Computed values

Task: estimate the HSE06 hybrid DFT result for Ac<sub>4</sub>Se<sub>3</sub>SBr<sub>4</sub> (space group I-42m) (remark: doubtful: it includes the strain energy of another functional's geometry).
Answer: energy of mixing from AcSBr and AcSeBr in the P4/nmm structure 3.706 meV/atom